Calculated properties

N12 gives the NiPt2 (100) surface [I4/mmm, no. 139] (4.1 Å film) a density of states within about 0.2 eV of the Fermi level of 1.778 states/eV per atom, a spin polarisation near the Fermi level of -53.53 % and a largest spin moment on one atom of 0.926 μB. r2SCAN+D3(BJ) gives a sheet of Nb2Te [P4/nmm, no. 129] (2 layers) a density of states within about 0.2 eV of the Fermi level of 0.662 states/eV per atom. r2SCAN+SOC predicts that the Pd6Pt2V (100) surface [Fmmm, no. 69] (3.8 Å film) (remark: doubtful) has a density of states within about 0.2 eV of the Fermi level of 0.879 states/eV per atom. AM05 predicts that the (11-20) surface of Ru [R-3m] (6.7 Å film) has a density of states within about 0.2 eV of the Fermi level of 1.293 states/eV per atom. HSE06 predicts that the NiCo2Fe2 (100) surface [I4mm, no. 107] (3.7 Å film) (remark: doubtful: the run may have ended in a false, metastable or unconverged electronic or spin state) has a density of states within about 0.2 eV of the Fermi level of 0.255 states/eV per atom, a spin polarisation near the Fermi level of -4.42 % and a largest spin moment on one atom of 3.221 μB. r2SCAN+SOC predicts that the Mo8W2Ta (100) surface [C2/m, no. 12] (11.2 Å film) has a density of states within about 0.2 eV of the Fermi level of 0.701 states/eV per atom. SCAN+rVV10 gives the (001) surface of Ta3Mo [Pmma] (9.2 Å film) a density of states within about 0.2 eV of the Fermi level of 1.008 states/eV per atom. PBEsol predicts that the InCuAgAu (11-20) surface [P3m1, no. 156] (6.0 Å film) (remark: doubtful) has a density of states within about 0.2 eV of the Fermi level of 0.370 states/eV per atom. PBEsol gives the Ga2NbZr3C2 (11-20) surface [P3m1, no. 156] (4.9 Å film) a density of states within about 0.2 eV of the Fermi level of 0.692 states/eV per atom. MS-B86bl predicts that the (110) surface of V4MnAl [P4/mmm] (8.4 Å film) has a density of states within about 0.2 eV of the Fermi level of 1.021 states/eV per atom. r²SCAN gives the (001) surface of Pd5Ag2 [C2/c] (10.7 Å film) a density of states within about 0.2 eV of the Fermi level of 1.452 states/eV per atom. r²SCAN predicts that TiNbV [P4/nmm] has a density of states within about 0.2 eV of the Fermi level of 1.432 states/eV per atom. r²SCAN gives the Al3PtRu2 (101) surface [P4/mmm, no. 123] (11.4 Å film) (remark: doubtful) a density of states within about 0.2 eV of the Fermi level of 0.457 states/eV per atom. r²SCAN predicts that the (10-11) surface of Co2PdNi2 [R-3m] (8.8 Å film) has a density of states within about 0.2 eV of the Fermi level of 1.004 states/eV per atom, a spin polarisation near the Fermi level of -69.94 % and a largest spin moment on one atom of 2.096 μB. r2SCAN+D3(BJ) predicts that the Zn6Pd5 (010) surface [C2/m, no. 12] (12.8 Å film) has a density of states within about 0.2 eV of the Fermi level of 0.289 states/eV per atom. MGGAC gives RuIr4 [I4/m] a density of states within about 0.2 eV of the Fermi level of 0.859 states/eV per atom.